{"formula": "atomic H adsorbed on bare Si(111), with adatoms and rest atoms (2×2)", "case": "surface coverage 0.65 /nm²", "xc": "r2SCAN+rVV10", "remark": "the gap nearly closes, so it's sensitive to the cell and method", "vacuum level shift upon adsorption [eV]": -0.04, "absolute value of the Hirshfeld magnetic moment on the adsorbate [μ_B]": 0.00}